crystal  space group  method  remark  formation enthalpy [eV atom⁻¹]
CGeSi$_2$  Fmm2, #42  DFT-PBEsol  -  0.36
H$_4$Na$_2$Pd  I4/mmm, #139  LAK  doubtful: it includes the strain energy of another functional's geometry  -0.34
Cd2HgMg2S4Se  Imm2  DFT-r2SCAN  -  -0.91
As$_4$CdIn$_2$Si  I$\bar{4}$2m, #121  WC  -  -0.14
As$_4$BaMg$_2$Sr$_2$  C2/m, #12  DFT-r2SCAN  -  -1.17
Ag$_3$AuNi$_6$Sn$_2$  P3m1, #156  rev-vdW-DF2  doubtful: it includes the strain energy of another functional's geometry  0.04
AsLaTe  Pnma, #62  DFT-HSE06  -  -1.51
Se$_{12}$Ta$_7$  C2/m, #12  rVV10  -  -0.69